Calculated properties

Formula  Space group  Method  Result  measured
AlLiCs$_2$AsP  Cmce  r²SCAN+rVV10  volumetric mass density 4.11 g/cc; decomposition energy ΔE$_d$ (compound minus competing phases) 14 meV per atom; E$_{coh}$ 3.04 eV atom⁻¹  -
antimony pentoxide  C2/c  r²SCAN+rVV10  volumetric mass density 6.73 g/cc; E$_{coh}$ 4.33 eV atom⁻¹  density = 6.7 g/cm³, cohesive energy = 4.2 eV per atom
barium indate  Pbam  r²SCAN+U  volumetric mass density 6.59 g/cc; decomposition energy ΔE$_d$ (compound minus competing phases) 17 meV per atom  -
MoTa$_2$KSi$_6$N$_{12}$  P$\bar{6}$2m  r²SCAN  volumetric mass density 5.17 g/cc; decomposition energy ΔE$_d$ (compound minus competing phases) 5 meV per atom; E$_{coh}$ 6.10 eV atom⁻¹; DOS(E$_F$) 0.13 per eV per atom  -
P-copper tungsten sulfide  -  r²SCAN  volumetric mass density 4.57 g/cc; E$_{coh}$ 4.48 eV atom⁻¹  -
Mg2HgTe3  Cmc21  r²SCAN+rVV10  volumetric mass density 5.17 g/cc; decomposition energy ΔE$_d$ (compound minus competing phases) 14 meV per atom; E$_{coh}$ 2.71 eV atom⁻¹  -
AlHgCuSe$_3$  C222$_1$  r²SCAN+rVV10  volumetric mass density 6.17 g/cc; decomposition energy ΔE$_d$ (compound minus competing phases) 19 meV per atom; E$_{coh}$ 3.34 eV atom⁻¹  -
TaPa  P4/nmm  r²SCAN  volumetric mass density 16.24 g/cc; decomposition energy ΔE$_d$ (compound minus competing phases) 100 meV per atom; E$_{coh}$ 7.07 eV atom⁻¹; DOS(E$_F$) 1.26 per eV per atom  -
AuPt$_3$  P$\bar{3}$m1  r²SCAN  volumetric mass density 20.52 g/cc; decomposition energy ΔE$_d$ (compound minus competing phases) 31 meV per atom; E$_{coh}$ 5.06 eV atom⁻¹; DOS(E$_F$) 1.21 per eV per atom  -
brownmillerite Fe$_2$Sr$_2$O$_5$  Ima2  r²SCAN+U  volumetric mass density 4.98 g/cc; decomposition energy ΔE$_d$ (compound minus competing phases) -17 meV per atom  -
ErRh3C  Pm-3m  r²SCAN  volumetric mass density 11.52 g/cc; DOS(E$_F$) 0.085 per eV per atom  -
MgLa$_{12}$Si$_5$  Immm  r²SCAN  volumetric mass density 5.42 g/cc; decomposition energy ΔE$_d$ (compound minus competing phases) 45 meV per atom; E$_{coh}$ 4.49 eV atom⁻¹; DOS(E$_F$) 0.82 per eV per atom  -
ZnHg$_2$Nb$_6$  I4/mmm  GGA-PBEsol  volumetric mass density 10.64 g/cc; decomposition energy ΔE$_d$ (compound minus competing phases) 63 meV per atom; DOS(E$_F$) 0.61 per eV per atom  -
ZnNiLi$_2$Sb$_2$  F$\bar{4}$3m  r²SCAN  volumetric mass density 5.73 g/cc; decomposition energy ΔE$_d$ (compound minus competing phases) 74 meV per atom; E$_{coh}$ 2.79 eV atom⁻¹; DOS(E$_F$) 0.41 per eV per atom  -
TaZnEuLaO$_6$  Pc  r²SCAN  volumetric mass density 8.23 g/cc; decomposition energy ΔE$_d$ (compound minus competing phases) 24 meV per atom; E$_{coh}$ 6.33 eV atom⁻¹  -
CaLa2Al2TiO9  P3c1  r²SCAN  volumetric mass density 5.65 g/cc; decomposition energy ΔE$_d$ (compound minus competing phases) 9 meV per atom; E$_{coh}$ 6.71 eV atom⁻¹  -
Be$_2$TiC$_2$  P$\bar{3}$m1  r²SCAN  volumetric mass density 3.68 g/cc; decomposition energy ΔE$_d$ (compound minus competing phases) 8 meV per atom; E$_{coh}$ 6.06 eV atom⁻¹; DOS(E$_F$) 0.10 per eV per atom  -
cubic strontium zirconate  -  r²SCAN+rVV10  volumetric mass density 5.32 g/cc; decomposition energy ΔE$_d$ (compound minus competing phases) 54 meV per atom; E$_{coh}$ 6.87 eV atom⁻¹  density = 5.48 g/cm³ (cubic perovskite, pycnometry)
RhFe$_2$BO$_6$  P2$_1$2$_1$2$_1$  r²SCAN+U  volumetric mass density 5.51 g/cc  -
SnCu$_{16}$Sr$_7$O$_{24}$  Pmm2  r²SCANh  volumetric mass density 5.56 g/cc; decomposition energy ΔE$_d$ (compound minus competing phases) 74 meV per atom  -
VMn$_6$Si$_{11}$O$_{30}$  P$\bar{1}$  r²SCAN+U  volumetric mass density 4.10 g/cc; decomposition energy ΔE$_d$ (compound minus competing phases) 68 meV per atom  -
Fe$_{17}$V$_2$O$_{48}$P$_{11}$  P1  r²SCAN+U  volumetric mass density 3.92 g/cc; decomposition energy ΔE$_d$ (compound minus competing phases) 14 meV per atom  -
Ba2Mo2O3(O2)F8  P1  r²SCAN  volumetric mass density 4.69 g/cc; E$_{coh}$ 5.05 eV atom⁻¹  -
In$_2$Hf$_2$N  P6$_3$/mmc  r²SCAN+rVV10  volumetric mass density 10.81 g/cc; E$_{coh}$ 5.63 eV atom⁻¹; DOS(E$_F$) 0.372 per eV per atom  -